## zinc-blende boron nitride, Fe at the B position (Fe_B), charge -1, spin 2, about D2d symmetry, nucleus: B with 4 N at 1.56 to 1.57 Å, 3.61 Å from the atom with the most spin, mean of 6 alike
HSE06 results
¹¹B nuclear quadrupole coupling eQV_zz/h: -0.17 MHz
Voronoi atomic spin population ρ: 0.000 electrons